Computed values

Compound & Case & Method & Remark & Core-level Hf 4f7/2 binding-energy shift (relative to the substrate's own line) [eV] & Initial-state part of the Hf 4f7/2 shift (relative to the substrate's own line) [eV] & Final-state (screening) part of the Hf 4f7/2 shift (relative to the substrate's own line) [eV] \\
\hline
amorphous HfO$_{2}$ with a surface OH density of 6.7 nm⁻² & surface Hf atom (bonded to 7 O, and to F of the adsorbate; 4.4 Å below the adsorbate-free surface's top heavy atom; one of 2 alike) beside reacted ClF3 (split into ClF (with no bond to the surface) and 2 × F (on Hf)), surface coverage 0.84 nm⁻² & r²SCAN ΔSCF on r²SCAN+rVV10 geometries & its lab check passed, but had no case like this; one small patch, and a learned potential made the glass; other products may be lower; less sure for a transition metal in a compound & 0.11 & 0.07 & 0.04 \\